1. V6Cr5Al [Immm]: r2SCAN meta-GGA K0 126 GPa